The reaction O-H* + CoCp2 → O-Co(C5H5)* + CpH (CoCp2 = bis(cyclopentadienyl)cobalt) at a full inhibitor layer of (dimethylamino)trimethylsilane (bound by SiMe3(NMe2) + H* → SiC3H9* + C2H7N; 0.7 per nm²) on methylated amorphous SiO₂ as a model for SiOCH, with 2.8 Si–CH₃ nm⁻² and 1.4 OH nm⁻² (at a gas pressure of 10 Pa, in a 1.45 nm² simulation cell) was studied in transition-state theory on HSE06-D3(BJ)//r2SCAN+rVV10 (remark: not checked against measurements; one patch of a glass that a learned potential made; the slab may have a lower form; with estimated vibrations), where its Arrhenius activation energy referenced to the adsorbed state at 250 °C equals 1.68 eV, its log10 of the rate constant from the adsorbed state in s⁻¹ at 250 °C equals -4.2, its decadic logarithm of the reverse reaction rate constant, k in s⁻¹, at 250 °C equals 8.1 and its log10 of the reaction probability per impingement at T = 250 °C equals -15.0. The reaction MoOF4 → MoOF3* + F* on wurtzite-type CoO(0001) surface with a bridging OH coverage of 5.7 nm⁻² (model of the native oxide of Co) (at a gas pressure of 10 Pa, in a 1.40 nm² simulation cell) was studied in transition-state theory on optB88-vdW//r2SCAN+rVV10 (remark: r2SCAN+rVV10 missed its lab check on sticking probabilities; a higher saddle may lie on the way; includes a rearrangement of the surface; other bonds change too; this method nearly closes the oxide's gap), where its Arrhenius activation energy referenced to the adsorbed state at 250 °C equals 0.66 eV, its log10 of the rate constant from the adsorbed state in s⁻¹ at 250 °C equals 6.6 and its log10(r_fwd / s⁻¹) per site at 250 °C, reverse reaction neglected equals 4.2.